Crystal & Case & Method & Remark & Binding energy E$_{b}$ of the molybdenum 3d5/2 level with respect to the Fermi energy after calibration to one experimental line [eV] & Mo 3d5/2 binding energy shift relative to the substrate peak [eV] \\
\hline
adsorbate-free Mo(110) & surface Mo atom (bonded to 10 Mo, and to P of the adsorbate; level with the adsorbate-free surface's top heavy atom; one of 2 alike) beside reacted PCl3 (split into P (on Mo) and 3 × Cl (on Mo)), coverage 0.89 × 10¹⁴ cm⁻² & RPBE ΔSCF on r²SCAN+rVV10 geometries & its lab check passed, but had no case like this; other products may be lower & 227.70 & -0.20 \\